Calculated properties

crystal; theory; remark; calculated gate dielectric bandgap [eV]
a-Sc₂Ti₂O₇–1L-MoS₂ interface; dielectric-dependent PBE0; "a learned potential made the glass; this method failed its lab check"; 5.085
amorphous B1O0.33N0.78 on GaN; dielectric-dependent PBE0; a learned potential made the glass; 6.172
amorphous Ga0.7Nb0.3O1.8 on Si; dielectric-dependent PBE0; "a learned potential made the glass; this method failed its lab check"; 5.902
amorphous Mg1O0.86N0.1 on Si; dielectric-dependent PBE0; "a learned potential made the glass; this method failed its lab check"; 4.185
a-Ge₀.₉Al₀.₁O₁.₉₅–InAs interface; dielectric-dependent PBE0; "a learned potential made the glass; this method failed its lab check"; 6.755
a-Ge₀.₉Tb₀.₁O₁.₉₅–GaN interface; dielectric-dependent PBE0; "a learned potential made the glass; 4f levels left out"; 6.472
a-ZrO₂–GaN interface; dielectric-dependent PBE0; a learned potential made the glass; 5.447
amorphous Si0.8Ga0.2O1.9 on Ge; dielectric-dependent PBE0; "a learned potential made the glass; this method failed its lab check"; 8.219
amorphous Al0.9In0.1O1.5 on GaN; dielectric-dependent PBE0; a learned potential made the glass; 6.052
a-HfO₂–InSb interface; dielectric-dependent PBE0; "a learned potential made the glass; this method failed its lab check"; 6.233
a-Ga₀.₈Zn₀.₂O₁.₄–InP interface; dielectric-dependent PBE0; "a learned potential made the glass; this method failed its lab check"; 4.640
amorphous Hf0.7B0.3O1.59N0.18 on GaN; dielectric-dependent PBE0; a learned potential made the glass; 5.708
amorphous Hf0.5Mg0.5O0.91N0.39 on GaN; dielectric-dependent PBE0; a learned potential made the glass; 4.357
a-LaTaO₄–GaN interface; dielectric-dependent PBE0; a learned potential made the glass; 5.796
a-In₀.₆Ga₀.₄O₁.₅–GaN interface; dielectric-dependent PBE0; a learned potential made the glass; 3.169
a-SiSnO₄–GaN interface; dielectric-dependent PBE0; a learned potential made the glass; 5.558
amorphous Ta0.8Si0.2O2.4 on Ga2AsSb; dielectric-dependent PBE0; "a learned potential made the glass; this method failed its lab check"; 6.054
a-Ti₀.₉Hf₀.₁O₂–1L-MoS₂ interface; dielectric-dependent PBE0; "a learned potential made the glass; this method failed its lab check"; 4.671
a-Al₀.₅Ti₀.₅O₁.₅N₀.₁₇–1L-MoS₂ interface; dielectric-dependent PBE0; "a learned potential made the glass; this method failed its lab check"; 4.871
a-La₀.₉Hf₀.₁O₀.₉₄N₀.₄–Ge interface; dielectric-dependent PBE0; "a learned potential made the glass; this method failed its lab check"; 3.082
a-Be₂Y₂O₅–4H-SiC interface; dielectric-dependent PBE0; a learned potential made the glass; 6.579
a-Hf₀.₉Ti₀.₁O₂–Ga₂AsSb interface; dielectric-dependent PBE0; "a learned potential made the glass; this method failed its lab check"; 5.824
a-Hf₂Sc₂O₇–GaP interface; dielectric-dependent PBE0; "a learned potential made the glass; this method failed its lab check"; 6.079
amorphous CaHfO3 on 4H-SiC; dielectric-dependent PBE0; a learned potential made the glass; 5.945